DFT results

Task: estimate the DFT-LDA result for green phase BaDy₂CuO₅ (remark: of the electrons alone, at long wavelengths).
Answer: refraction index 2.97 and double refraction 1.01

Task: estimate the DFT (PBEsol) result for hexagonal Co₂Al₅ in #194.
Answer: formation energy -0.47 eV/atom
Measurements on Co2Al5 (P63/mmc) find a formation enthalpy of -70 kcal/mol (hexagonal).

Task: estimate the BEEF-vdW result for monoclinic Rb₃Ta₂AsS₁₁ in #9.
Answer: formation energy -0.88 eV/atom

Q: What does SCAN give for tetragonal KCuF₃ in #140?
A: The spin moment of copper is 0.75 Bohr magnetons.
Experimentally, it has an ordered moment of 0.54 μB (tetragonal D4h^18, for Cu, 4.2 K).